Calculated properties

GaAs, carbon at an interstitial site (Cᵢ), charge 0, spin 1, about Cs symmetry, nucleus: As with 4 Ga at 2.43 to 2.45 Å, 3.48 Å from the atom with the most spin, mean of 4 alike by DD-PBE0 on HSE06 geometries (remark: the isotropic part lacks core polarization) => Fermi contact hyperfine constant of ⁷⁵As 32.6 MHz, ⁷⁵As dipolar hyperfine coupling A_dip (A∥ = A_iso + 2A_dip) 5.36 MHz
Gd-for-Al substitution at the (213̄0) 180° domain wall of wurtzite-structure AlN, IDB*, kink density 1 per 2.5 cells, wall displacement via kink migration, charge 0, wall coverage one defect per 82 Å² by r²SCAN+rVV10 => shortest bond length of Gd at its most favourable position at the domain wall 2.18 angstrom, Gd Bader charge at the energetically favored wall site 1.86 e, shortest bond length of Gd in the energetically favoured domain 2.18 angstrom, Bader charge on Gd in the energetically favoured domain 1.86 e
gaseous NS⁻, triplet, anion of: nitrogen monosulfide by B2GP-PLYP-D3(BJ)//ωB97X-D3(BJ) (remark: the singlet is spin-contaminated, so the true gap is probably about twice this) => S–T gap E_singlet − E_triplet (without ZPVE) 0.33 eV
monoclinic HfO₂ (#14), complex formed by fluorine incorporated on the oxygen sublattice and nitrogen incorporated on the oxygen sublattice (F_O–N_O), charge -1, spin 1/2, on the O site with 4 Hf at a mean 2.20 Å and the O site with 3 Hf at a mean 2.08 Å, about C1 symmetry, nucleus: Hf with 6 O at 2.07 to 2.28 Å and 1 F at 2.17 Å, with the most spin by r²SCAN on HSE06 geometries (remark: hardly checked against measurements for such a metal; the orbital term is left out, and may be large; the isotropic part lacks core polarization) => isotropic hyperfine coupling constant of ¹⁷⁷Hf -14.5 MHz, b(¹⁷⁷Hf) in A∥ = a + 2b 5.74 MHz
Ta (#229), pure shear stress on the (110) plane in the [001] direction by DFT-r2SCAN => E_strain at shear strain γ = 1.4% 0.8 meV atom⁻¹, E_strain at shear strain γ = 3.5% 5.0 meV atom⁻¹, E_strain at shear strain γ = 7% 19.8 meV atom⁻¹, E_strain at shear strain γ = 10.5% 40.9 meV atom⁻¹, E_strain at shear strain γ = 14% 69.5 meV atom⁻¹
freestanding Ga₂O₃ membrane with (001) faces and 6 cation layers, taken from the β polymorph (C2/m), planes indexed in a 12.2 × 3.0 × 5.8 Å lattice, (2×1) surface mesh, loading of 1 H₂O/37 Å² on each face by r²SCAN+rVV10 (remark: not checked against measurements) => cation interlayer distance d_1,2, counted from the surface and averaged over the two sides of the slab 2.723 angstrom, cation interlayer distance d_2,3, counted from the surface and averaged over the two sides of the slab 2.930 angstrom, cation interlayer distance d_3,4, counted from the surface and averaged over the two sides of the slab 2.710 angstrom
gas-phase dissociative electron attachment e⁻ + ScCl2(OiPr) → ScCl(OiPr) + Cl⁻ by ωB97M-V//ωB97X-D3(BJ) (remark: not checked against measurements) => thermochemical onset at 0 K 1.65 eV
Si-doped In₂O₃ (Ia-3, 6.25% of In sites substituted, 1.9×10²¹ cm⁻³), periodic neutral impurity centers of point group -3, first coordination shell of 6 O, pristine r2SCAN lattice vectors, non-SOC calculation by DFT-r2SCAN (remark: the same calculation in HSE06 missed its lab check; another form is close in energy, and other methods may prefer it) => calculated bandgap shift upon doping, measured between the host-like band edges -0.126 eV
reaction MoH2Cp2* → MoH2(cyclo[CCHCHCHCH])(Cp)* + H* on Mo(110) precovered with 11.4 O per nm², in-plane cell area 1.75 nm² by r²SCAN+rVV10//rev-vdW-DF2 (remark: the same calculation in rev-vdW-DF2 missed its lab check on clean surfaces' barriers; the layer has a lower arrangement that the search missed; the barrier may be far too high, as the path may not begin at the reactant's lowest pose; the layer rearranges into a higher form than its reference, and a lower one may exist; it binds differently on the clean surface) => change in transition-state energy from the clean surface, with both energies relative to the gas 3.20 eV
unsupported 8-cation-layer (100) slab cleaved from ferroelectric o-Hf₀.₅Zr₀.₅O₂ (Pca21), clean slab, polar axis along c, alternating Hf/Zr layers, in-plane lattice constants optimized, areas and face polarity labels taken from the as-cut slab by r²SCAN+rVV10 (remark: this method missed its lab check; the film left that phase as it relaxed, and what it became depends on the search) => interlayer relaxation between cation layers 7 and 8 relative to the bulk (numbered from the positive polar surface) -6.2 %
a-InGaZnO₄, O atom (bonded to 1 In, 2 Ga and 1 Zn; 3.23 Å from the defect) at an O vacancy (charge +2; the missing O was bonded to 3 In and 1 Ga; nearest metals Ga at 2.1 Å, In at 2.3 Å, In at 2.4 Å, In at 2.5 Å and Zn at 3.1 Å) by HSE06 on r²SCAN geometries (remark: such values missed their lab check; a learned potential made the glass; includes a lasting rearrangement of the glass) => ¹⁷O C_Q 2.85 MHz
monoclinic ZrO2 (P21/c), interstitial C, charge +1, spin 1/2, about C1 symmetry, nucleus: O with 1 C at 1.40 Å and 3 Zr at 2.19 to 2.41 Å, 1.4 Å from the atom with the most spin by PBEsol on HSE06 geometries (remark: this charge is never the stable one) => ¹⁷O isotropic hyperfine coupling constant -10.6 MHz, anisotropic ¹⁷O hyperfine coupling constant b (A∥ = a + 2b) -14.9 MHz, quadrupolar coupling constant χ of oxygen-17 -6.41 MHz, net spin within the atom's Voronoi cell 0.096 electrons
antipolar Pbca phase of Hf₀.₅Zr₀.₅O₂ with 3.12% cation-site Al and 1.56% anion-site F substitution, fully relaxed Zr₁₆Hf₁₅AlO₆₃F supercell, one special quasi-random structure by DFT (LDA) (remark: not checked against measurements) => minimum pseudocubic lattice parameter 4.960 angstrom, intermediate pseudocubic lattice parameter 5.010 angstrom, longest cell edge in the pseudocubic setting 5.185 angstrom
amorphous InGaZnO_x (In/Ga/Zn molar ratio 3/1/1), O atom (bonded to 4 In; 3.27 Å from the defect) at an O vacancy (charge 0; the missing O was bonded to 3 In; nearest metals In at 1.7 Å, In at 2.0 Å, In at 2.6 Å, Zn at 3.3 Å and In at 3.6 Å) by DFT-r2SCAN (remark: such values missed their lab check; a learned potential made the glass) => ¹⁷O C_Q -2.31 MHz, EFG asymmetry parameter η 0.52
gaseous PbH2, name: lead dihydride by ωB97M-V without VV10//ωB97X-D3(BJ) (remark: not checked against measurements) => rotationally averaged electronic polarisability in the static limit 7.44 Å3
RuSi (#221), free-standing wire, 0.93 nm across and running along [100],, wire stoichiometry Ru₈Si₈, 16 atoms in the 1D unit cell by DFT-r2SCAN (remark: magnetic here, unlike the bulk, perhaps spuriously) => mean change in bond length after relaxation, relative to the as-cut structure -1.8 %, maximum internuclear distance across the wire 8.4 angstrom
amorphous In-Ga-Zn oxide (In:Ga:Zn = 4:2:3), In atom (bonded to 6 O; 3.96 Å from the defect) at interstitial H (charge +1; as a hydroxyl; nearest metals In at 2.6 Å, In at 2.6 Å, In at 2.7 Å, Ga at 2.8 Å and In at 3.0 Å) by DFT-r2SCAN (remark: such values missed their lab check, which had only other elements; a learned potential made the glass) => ¹¹⁵In NQCC (C_Q) 193 MHz, EFG asymmetry parameter η 0.81
Nb₂B₃ (#63) by r²SCAN + Boltzmann transport (remark: this method missed its lab check) => ρa(673 K), phonon-limited 32.7 μΩ cm, ρph along the b axis at 673 K 45.6 μΩ cm, ρph along the c axis at 673 K 24.6 μΩ cm, orientationally averaged phonon-limited resistivity at 673 K 32.2 μΩ cm
gas-phase dissociation MoCl4(NEtMe)⁻ → MoCl3(NEtMe) + Cl⁻ by ωB97M-V//ωB97X-D3(BJ) (remark: not checked against measurements) => ΔE of dissociation at 0 K 2.31 eV
AlN, arsenic incorporated on the aluminum sublattice (As_Al), direction-averaged, q = +2, n_def = 1e20 cm⁻³, carrier-phonon scattering not included by r²SCAN + T-matrix and Boltzmann transport (remark: this method missed its lab check on dopants that give free carriers) => lattice thermal conductivity κL at 300 K in the mass-only approximation for defect scattering 184 W m⁻¹ K⁻¹
gas-phase reaction Al(C2H5)2(acac) → Al(C2H5)(acac) + C2H5, acac: acetylacetonate by a collision-limit estimate on r²SCAN-D4//PBE0-D3(BJ) with Lindemann falloff (remark: not checked against measurements) => log k upper limit (base 10, k in s⁻¹) at 300 °C and 100 Pa N₂ -5.5
interstitial N at the Σ5 (210)[001] symmetric tilt grain boundary in CsCl-type RuAl, one solute atom per 1.19 nm² by RPBE (remark: not checked against measurements) => Rice-Wang change in cleavage work per impurity atom (negative when embrittling), impurity at its minimum-energy site on either cleaved surface -1.29 eV
F₂ on mono-F-terminated Si(100)-(2×1), both dimer atoms carrying one F each, coverage 0.85 per nm², reacted: split into 2 × F (on Si), 1 F-F bond opened by rev-vdW-DF2//r²SCAN+rVV10 (remark: not checked against measurements; other products may be lower) => energy of reactive adsorption from the gas phase, negative for exothermic adsorption -8.01 eV
(Mg, Si) co-doped layered hexagonal AlN with 12.5% Mg and 12.5% Si on the cation sites, layers held flat, fully relaxed Al₃₆Mg₆Si₆N₄₈ supercell, one special quasi-random structure by DFT (LDA) (remark: not checked against measurements) => a lattice parameter 3.288 angstrom, c 4.103 angstrom